DFT results

DFT (LDA) gives rhombohedral ordered Cd0.5Zn0.5Se0.5Te0.5 in R3m (+2.4% biaxial strain parallel to (10-10), zero out-of-plane strain) an average nearest-neighbour interatomic distance of 2.587 Å, a shortest Zn–X distance (X in the first shell) of 2.541 Å and a largest Zn–ligand distance in the first coordination shell of 2.635 Å.

rev-vdW-DF2 gives Sn4C3Ge in R3m (+2.4% biaxial strain in the (0001) plane, other dimensions held) an average nearest-neighbour interatomic distance of 2.277 Å, a shortest Sn–X distance (X in the first shell) of 2.220 Å and a largest Sn–ligand distance in the first coordination shell of 2.303 Å.

DFT-PBEsol predicts that a sheet of FeSe (under an in-plane biaxial strain of -1%) (remark: doubtful) has an average nearest-neighbour interatomic distance of 2.274 Å, a vertical height h between the lowest and highest atoms of 2.803 Å, a shortest Fe–X distance (X in the first shell) of 2.274 Å and a largest Fe–ligand distance in the first coordination shell of 2.533 Å.

DFT-PBEsol gives CdZnO2 in P3m1 (on the lattice of HgZnO2) an average nearest-neighbour interatomic distance of 2.041 Å and a mean bond length between the Cd site and its 4 nearest neighbours of 2.199 Å.

DFT (r2SCAN) gives monoclinic Sc4HfGeSi2O14 in Cm (cell parameters taken from In4HfGeSi2O14) an average nearest-neighbour interatomic distance of 1.798 Å and a mean bond length between the Sc site and its 6 nearest neighbours of 2.179 Å.

DFT-PBEsol gives trigonal Mg3As2 in P-3m1 (cell parameters taken from Mg3P2) an average nearest-neighbour interatomic distance of 2.594 Å and a mean bond length between the As site and its 7 nearest neighbours of 2.674 Å.

DFT-PBEsol predicts that hexagonal ZrRuSi in P-62m (sheared by +2.25% between the [1-100] and [11-20] axes) has an average nearest-neighbour interatomic distance of 2.556 Å, a shortest Zr–X distance (X in the first shell) of 2.705 Å and a largest Zr–ligand distance in the first coordination shell of 3.048 Å.

PBE+D3(BJ) predicts that hexagonal Mo2VReS8 in P-6m2 (+2% biaxial strain parallel to (0001), zero out-of-plane strain) has an average nearest-neighbour interatomic distance of 2.395 Å, a shortest S–X distance (X in the first shell) of 2.363 Å and a largest S–ligand distance in the first coordination shell of 2.418 Å.

DFT-PBE gives monoclinic Ba2ZrRuO6 in C2/m (cell parameters taken from Sr2ZrRuO6) an average nearest-neighbour interatomic distance of 2.164 Å and a mean bond length between the Ba site and its 12 nearest neighbours of 2.864 Å.

DFT-PBEsol gives monoclinic ordered Cd0.75Hg0.25Te in Cm (+2% biaxial strain parallel to (100), zero out-of-plane strain) an average nearest-neighbour interatomic distance of 2.841 Å, a shortest Te–X distance (X in the first shell) of 2.839 Å and a largest Te–ligand distance in the first coordination shell of 2.862 Å.

DFT (r2SCAN) predicts that orthorhombic Ta5V3N8 in Fmm2 (sheared by +1.12% between the [001] and [100] axes) has an average nearest-neighbour interatomic distance of 2.147 Å, a shortest N–X distance (X in the first shell) of 2.131 Å and a largest N–ligand distance in the first coordination shell of 2.214 Å.

r2SCAN+D3(BJ) gives trigonal ordered In0.375Ga0.625Se0.75S0.25 in P3m1 (+2% biaxial strain parallel to (0001), zero out-of-plane strain) an average nearest-neighbour interatomic distance of 2.511 Å, a shortest In–X distance (X in the first shell) of 2.524 Å and a largest In–ligand distance in the first coordination shell of 2.790 Å.